compound  symmetry  system  functional  remark  result
HBr adsorbed on GaAs(110), with one OH on each top Ga and one H on each top As  -  coverage 0.74 per nm², reacted: split into Br (on Ga) and H (on O), 1 Br-H bond opened  r²SCAN+rVV10  not checked against measurements; the surface is metastable, as it has a lower form; other products may be lower  reactive adsorption energy from the gas (negative if exothermic) -1.34 eV
V_O defect in the interface region of a-La2O3 on a-SiO2  -  1.2 Å into the amorphous SiO2 from interface 1, total charge 0, reaction: Si-Si + HF → Si-F + H-Si  RPBE  one path at one site in one model; may include a change elsewhere in the stack; the products have a lower arrangement; not checked against measurements  energy of the final state relative to the neutral site alone and HF in the gas -0.79 eV
AlN(10-10), with one OH on each top Al and one H on each top N  -  band of the antisymmetric Al-N stretch of NH bonded to three Al (one mode per cell) at the reacting site after the step O-H* + HfCl4 → O-HfCl3* + HCl, 0.9 nm² cell  PBEsol  not checked against measurements; the product may have lower forms; rough, from few k-points  infrared intensity (per cell, summed over both in-plane directions) 170 km/mol
argutite (GeO2)  -  technetium atom occupying a germanium lattice site, charge -1, spin 1, about D2h symmetry, nucleus: Ge with 6 O at 1.84 to 1.92 Å, 3.46 Å from the atom with the most spin, mean of 4 alike  r²SCAN on HSE06 geometries  the isotropic part lacks core polarization  isotropic ⁷³Ge hyperfine coupling a -6.39 MHz; axial ⁷³Ge hyperfine coupling b (A∥ = a + 2b) -0.19 MHz
bilayer of a-Al2O3 on top of a-InGaZn4O7  -  N on O's site with added H (charge 0; 6.8 Å into the amorphous InGaZn4O7 from the interface; nearest its centre are H at 1.4 Å, N at 1.4 Å and O at 1.6 Å) in a stack  PBEsol on HSE06 geometries  atoms' shifts narrowly missed their lab check; one small model of the interface; includes a wider rearrangement of the stack  initial-state O 1s binding-energy shift caused by the defect (one atom 3.7 Å from the defect's centre) 0.01 eV; initial-state O 1s binding-energy shift caused by the defect (one atom 3.8 Å from the defect's centre, the lower in value of 2 sorts there) -0.16 eV; initial-state O 1s binding-energy shift caused by the defect (one atom 3.8 Å from the defect's centre, the higher in value of 2 sorts there) 0.07 eV; initial-state In 3d binding-energy shift caused by the defect (one atom 3.8 Å from the defect's centre) 0.01 eV; initial-state Zn 2p binding-energy shift caused by the defect (one atom 4.4 Å from the defect's centre) 0.06 eV
rutile TiO2  -  molybdenum atom occupying a titanium lattice site, charge +1, spin 1/2, about Cs symmetry, nucleus: Mo with 6 O at 1.79 to 2.09 Å, part of the defect and with the most spin  DD-PBE0 on HSE06 geometries  transition-metal guests' couplings missed their lab check; its structure isn't quite that of the measured centre; the orbital term is left out, and may be large  isotropic ⁹⁵Mo hyperfine coupling a 65.9 MHz; axial ⁹⁵Mo hyperfine coupling b (A∥ = a + 2b) 32.4 MHz
In-Ga-Zn oxide (amorphous, 1:4:1 metal atomic ratio)  -  O atom (bonded to 1 In and 3 Ga; 3.99 Å from the defect) at interstitial H (charge -1; as a hydroxyl; nearest metals Zn at 2.4 Å, Ga at 2.5 Å, Zn at 2.6 Å, Ga at 2.6 Å and In at 3.1 Å)  LAK on r²SCAN geometries  such values missed their lab check; a learned potential made the glass; metals trap two of the electrons, and in HSE06 such forms are almost never as stable as charge +1; includes a lasting rearrangement of the glass  quadrupole coupling C_Q of ¹⁷O -2.15 MHz
amorphous In-Zn oxide (In:Zn = 1:2)  -  O atom (bonded to 1 In and 3 Zn; 2.66 Å from the defect) at an O vacancy holding two H (charge +2; as one H on metal and a hydroxyl; the missing O was bonded to 2 In and 2 Zn; nearest metals Zn at 1.9 Å, In at 2.4 Å, Zn at 2.7 Å, In at 2.7 Å and Zn at 3.1 Å)  r2SCAN  not checked against measurements; a learned potential made the glass; without the cell's charged background, about 0.2 eV higher per unit of positive charge; with the core hole its sign may differ  initial-state O 1s binding-energy shift (relative to its element's mean in the defect-free film) 0.16 eV; initial-state O 1s binding-energy shift (relative to the same atom without the defect) 0.12 eV
TaB2  #191  chlorine diffusing interstitially  r²SCAN+rVV10 on rescaled r²SCAN geometries  not checked against measurements; the real crystal is probably full of vacancies, unlike this ideal one; the small cell strains the interstitial, raising its energy; the small cell strains the saddle, raising its energy  migration barrier for diffusion within the (001) plane (without zero-point energy) 0.92 eV; migration barrier for diffusion within the (001) plane (with zero-point energy from r2SCAN) 0.89 eV
SrF2 (111)  -  reaction Sr* + 2 F* + 2 Zn(C2H5)2(g) → Sr vacancy + Sr(C2H5)2(g) + 2 ZnF(C2H5)(g) at a top Sr atom (originally bonded to 7 F), surface area of 1.29 nm² per cell  HSE06-D3(BJ)//r²SCAN+rVV10  r2SCAN+rVV10 missed its lab check on which materials etch  overall reaction energy per atom removed 9.85 eV
hydroxylated m-ZrO2(-111) slab with 4.5 bridge-bonded OH per nm² of surface  -  surface O atom (bonded to 3 Zr, and to Si of the adsorbate; 1.0 Å below the adsorbate-free surface's top heavy atom) beside intact adsorbed SiH2Cl2, 0.75 nm⁻² coverage  r²SCAN on r²SCAN+rVV10 geometries  at best metastable, as a reacted form is lower; a bond of the surface opens  Bader charge of O (ground state) -1.48 e; Bader charge of O (with the core hole, counting its charge) -0.90 e
H/4H-SiC(000-1) at a coverage of one H on every surface C site  -  etch step (*Si)3CH + NF2(g) → (*Si)3C• + NHF2(g) (NF2• taking H), simulation cell of 0.98 nm²  transition-state theory on HSE06-D3(BJ)//r²SCAN+rVV10 with a CCSD(T) cluster correction  this method missed its lab check on barriers; its electronic state is in doubt; on the hexagonally stacked one of this polytype's two terraces; semilocal DFT tends to lower or remove radicals' barriers; the products lie above the transition state  log10 of the rate constant of crossing the barrier in s⁻¹ (from the adsorbed state, 25 °C) -4.1
glassy SiO_x at x = 1.75 (Si40O70 structural model)  -  reaction Si-Si + NH3 → Si-NH2 + H-Si of one molecule with one Si-Si bond, at one representative 2.35 Å bond, attacked Si coordinated to 3 O and 1 Si, leaving Si coordinated to 3 O and 1 Si at 102°, 103° and 132° to that bond  rev-vdW-DF2 on r²SCAN+rVV10 geometries  the same calculation in r2SCAN+rVV10 missed its lab check on reaction energies; the glass is a bond-switching model; other bonds change too  reaction energy (from the free gas and the empty glass, negative if favourable) 0.35 eV
the reaction AlH2(N(CH3)3)* → AlH(N(CH3)3)* + H* on Al-terminated NiAl(100)  -  -  RPBE//rev-vdW-DF2  -  activation barrier from the adsorbed reactant 0.28 eV
In-Ga-Zn oxide (amorphous, 3:2:1 metal atomic ratio)  -  O atom (bonded to 2 Ga and 1 Zn; 3.88 Å from the defect) at an O vacancy with one H 2.9 Å away (charge -1; as H on metal; the missing O was bonded to 1 In, 1 Ga and 2 Zn; the metals nearest to the vacant site are Ga at 1.7 Å, In at 1.9 Å, Zn at 2.2 Å, Zn at 2.3 Å and In at 3.6 Å)  HSE06 on r²SCAN geometries  such values missed their lab check; a learned potential made the glass; it may ionize in a larger cell; metals trap two of the electrons, and in HSE06 such forms are almost never as stable as charge +1  quadrupole coupling C_Q of ¹⁷O 5.27 MHz
interstitial B at the Σ3 (112)[1-10] symmetric tilt grain boundary in L12 Al3Sc  -  0.61 solute atoms per nm²  PBEsol + Landauer transport  the same calculation in r2SCAN missed its lab check on pure metals' clean boundaries; may not be converged  specific resistance added to the clean boundary's 0.050 fΩ m²; specific resistance 1.79 fΩ m²; mean electron reflection probability 50.3 %; Landauer conductance per area 0.2808 ×10¹⁵ S/m²
hydroxylated hexagonal La2O3(0001), with 10.0 OH per nm²  -  band of the O-H stretch of weakly hydrogen-bonded OH bonded to Hf and two La (one mode per cell) at the reacting site before the step O-HfCl3* + H2O → O-HfCl2(OH)* + HCl (earlier: HfCl4 binds at O-H and loses Cl as HCl), 1.2 nm² cell  r²SCAN+rVV10  not checked against measurements; one of several forms of this termination  infrared intensity (per cell, field normal to the surface) 6.4 km/mol
the reaction SiH3Cl* → SiH2Cl* + H* on Ni/Si-terminated NiSi(111) precovered with 1.9 acac per nm²  -  1.54 nm² cell, acac: acetylacetonate  RPBE//rev-vdW-DF2  getting through the layer probably has a higher barrier; the reactant is unbound in this method, so this means little  activation barrier from the adsorbed reactant 0.28 eV
hydrolytic cleavage of the silicon–oxygen bond of the SiO2 model compound SiF3-OSiF3 facilitated by aqueous H3PO4  -  3 extra explicit H2O, [etchant] = 1 M, associative pathway  LC-ωPBE-D3(BJ)/SMD//B3LYP-D4  this method missed its lab check  Gibbs energy barrier at 25 °C (largest rise from the reactants or any minimum reached first) 34.7 kJ/mol; log10 of the Eyring rate per bond in s⁻¹ (25 °C, 1 mol/L of etchant) 6.7
beta-Si3N4  -  complex formed by a hafnium atom occupying a silicon lattice site and a nitrogen-site vacancy, charge 0, spin 1/2, on the N site with 3 Si at a mean 1.73 Å, about Cs symmetry, nucleus: N with 3 Si at 1.75 to 1.79 Å and 1 Hf at 2.74 Å, 2.74 Å from the atom with the most spin  DD-PBE0 on HSE06 geometries  -  isotropic ¹⁴N hyperfine coupling a 33.7 MHz; axial ¹⁴N hyperfine coupling b (A∥ = a + 2b) 3.06 MHz; quadrupole coupling eQVzz/h of ¹⁴N -1.89 MHz; net spin on the atom (in its Voronoi cell) 0.072 electrons
ZnO  -  complex formed by a sodium atom occupying a zinc lattice site and a sulfur atom occupying an oxygen lattice site, most favourable atomic arrangement for each defect charge  HSE06  not checked against measurements  lowest principal value of the elastic dipole (positive if it expands the crystal) (charge +1, Fermi level at the valence band top) 11.3 eV; middle principal value of the elastic dipole (positive if it expands the crystal) (charge +1, Fermi level at the valence band top) 18.5 eV; highest principal value of the elastic dipole (positive if it expands the crystal) (charge +1, Fermi level at the valence band top) 21.3 eV
H substituting for one Rh atom 0.7 Å beneath the stepped Rh(211) surface  -  H at the vacancy edge, cost of creating the vacancy included  rev-vdW-DF2  -  height of H above the clean surface's top atoms -0.10 Å; displacement of H from the lattice site 1.95 Å; distance from H to the nearest Rh 1.74 Å; Bader charge of H -0.12 e; largest displacement of a host atom 0.11 Å
monoclinic Ga2O3  -  complex formed by a zinc atom occupying a gallium lattice site and a lithium interstitial, charge +2, spin 1, on the Ga site with 4 O at a mean 1.84 Å, about Cs symmetry, nucleus: Ga with 6 O at 1.92 to 2.06 Å, 2.02 Å from the atom with the most spin, mean of 2 alike  r²SCAN on HSE06 geometries  the isotropic part lacks core polarization; in a test radical the isotropic part was over 25% off the all-electron value  isotropic ⁶⁹Ga hyperfine coupling a -29.9 MHz; axial ⁶⁹Ga hyperfine coupling b (A∥ = a + 2b) 0.24 MHz
H2O2/NH3 oxidation of the Ge-H bond in the SiGe cluster model Ge(SiH3)3-H, in water  -  +3 explicit H2O, [preassociated etchant] = 1 M, one-step oxidation  ωB97M-V/SMD//B3LYP-D4  this method missed its lab check  Gibbs energy of the reactant complex relative to the separated reactants (25 °C) 28.6 kJ/mol; Gibbs energy of the product complex relative to the separated reactants (25 °C) -321.3 kJ/mol
O vacancy with added H near the Al2O3/GaN(0001) interface  -  1.1 Å deep in a-Al2O3 on Ga-face GaN (0001), interface 1  TASK  one site in one model; a metastable level in HSE06; includes a wider rearrangement of the stack; its depth differs with its charge; the same calculation in HSE06 missed its lab check  transition level above valence band of GaN (0/-1) 2.57 eV
a-Ga-Zn-O (cation ratio Ga:Zn = 1:2)  -  O atom (bonded to 4 Zn; 2.68 Å from the defect) at an O vacancy holding two H (charge 0; as two H on metals; the missing O was bonded to 1 Ga and 3 Zn; nearest metals Ga at 1.7 Å, Zn at 2.2 Å, Zn at 2.4 Å, Zn at 2.5 Å and Zn at 3.3 Å)  r2SCAN  such values missed their lab check; a learned potential made the glass; includes a lasting rearrangement of the glass  quadrupole coupling C_Q of ¹⁷O 3.02 MHz; field-gradient asymmetry η 0.32
gas-phase dissociative electron attachment e⁻ + Cu(acac)(py) → Cu(acac)⁻ + pyridine  -  acac: acetylacetonato, py: pyridine  B2GP-PLYP-D3(BJ)//ωB97X-D3(BJ)  not checked against measurements  thermochemical threshold energy at 0 K 1.18 eV
bare In0.5Ga0.5As(110) following chlorine adsorption, 5.5 × 10¹⁴ cm⁻² Cl added  -  surface area of 1.46 nm² per cell  r²SCAN+rVV10  a rebuilt layer, which a real surface needn't reach; the alloy is an ordered stand-in  mean Bader charge (added Cl bonded to 1 Ga and 1 In) -0.60 e; mean Cl-In bond length (added Cl bonded to 1 Ga and 1 In) 2.588 Å; mean Cl-Ga bond length (added Cl bonded to 1 Ga and 1 In) 2.332 Å
V2N  #162  solute Ca atoms, chemical-potential range limited by precipitation of the pure elements or by vacancies forming spontaneously, without other compounds as competing phases  PBEsol on r²SCAN geometries  the same calculation in r2SCAN missed its lab check  equilibrium activation energy of diffusion by V vacancies, from its most stable site (V-rich) 5.23 eV; equilibrium activation energy of diffusion by V vacancies, from its most stable site (N-rich) 3.55 eV
a-In-Ga-O (cation ratio In:Ga = 1:2)  -  O atom (bonded to 2 In and 1 Ga at 1.83 to 2.14 Å), pristine, quenched model 4  r²SCAN with semicore states  such values missed their lab check; a learned potential made the glass  quadrupole coupling C_Q of ¹⁷O 6.60 MHz
In-Ga-Zn oxide (amorphous, 2:1:2 metal atomic ratio)  -  O atom (bonded to 1 In, 1 Ga and 1 Zn at 1.80 to 2.10 Å), pristine, quenched model 5  r²SCAN with semicore states  such values missed their lab check; a learned potential made the glass; the sign means little, as η is near 1  quadrupole coupling C_Q of ¹⁷O -3.45 MHz
ordered Mg0.25Zn0.75Se  #215  arsenic interstitial, ordered alloy  r2SCAN  -  distance from the As atom to its nearest neighbour, Zn (charge +1) 2.32 Å; distance from the As atom to its nearest neighbour, Se (charge 0) 2.30 Å; distance from the As atom to its nearest neighbour, Zn (charge -1) 2.34 Å